Simulation summary

1. In$_{3}$Al$_{2}$PSb$_{4}$ (space group C2, monoclinic), +3% biaxial strain in the (001) plane: r²SCAN50 computed band gap 2.7 eV
2. BaMgAg2Nb2O8 (space group P-3): MACE-MPA-0 (machine-learned potential) Voigt–Reuss–Hill shear modulus 23.26 GPa, VRH-averaged elastic modulus E 63.32 GPa, elastic constant C$_{11}$ 115.6 GPa, elastic constant C$_{12}$ 70.21 GPa, elastic constant C$_{13}$ 50.92 GPa, elastic constant C$_{33}$ 111.7 GPa